{"formula": "IrZn8", "sg": "I4/mmm", "case": "(100) surface, 16.3 Å film", "xc": "DFT-HSE06", "density of states within about 0.2 eV of the Fermi level [states/eV per atom]": 0.272}